DFT results

- elementary step CH₃CH(CH₂)NC(CH₃)NC(CH₂)CH₂* + * → CH₃C(N)NC(CH₂)CH₂* + CH₃CHCH₂* on Cu(111): harmonic transition-state theory on r2SCAN+rVV10//rev-vdW-DF2 (remark: the same calculation in rev-vdW-DF2 missed its lab check on barriers) log10 k_f(200 °C) in s⁻¹ 0.5, log10 k_f(300 °C) in s⁻¹ 2.9, log10 k_f(400 °C) in s⁻¹ 4.5, log10 k_b (s⁻¹ per site, unit coverages) at 300 °C 4.9
- HCOOH* dissociation into HCO* and OH* on Rh(111) with 9.9 preadsorbed CO per nm², 1.01 nm² of surface per periodic cell: harmonic transition-state theory on optB88-vdW//rev-vdW-DF2 (remark: the same calculation in rev-vdW-DF2 missed its lab check on clean surfaces' barriers; the barrier may be too high, as the path starts above the reactants' lowest state) log10 k_f(200 °C) in s⁻¹ -2.9, log10 k_f(300 °C) in s⁻¹ -0.4, log10 k_f(400 °C) in s⁻¹ 1.5, log10 k_b (s⁻¹ per site, unit coverages) at 300 °C 6.9, log10(reaction probability per collision from the gas) at 300 °C, site blocking by the layer ignored -9.2